First-principles data

Formula, Case, Method, Remark, log10(k/s⁻¹) from the adsorbed state at 300 °C, log10(k/s⁻¹) from the adsorbed state at 400 °C
α-cristobalite SiO2(101) with 4.9 Q3 silanols (single Si-OH) per nm², "reaction O-MoCl4* + H2O2 → O-MoCl3(OOH)* + HCl (co-reactant's ligand exchange; following O-H* + MoCl5 → O-MoCl4* + HCl; the grafted Mo is bonded to one O of the surface), 1.63 nm² supercell", transition-state theory on HSE06-D3(BJ)//r2SCAN+rVV10 with a ωB97M-V cluster correction, r2SCAN+rVV10 missed its lab check on barriers; a lower path may exist; the products lie above the transition state; the saddle may be that of another motion, 6.2, 7.4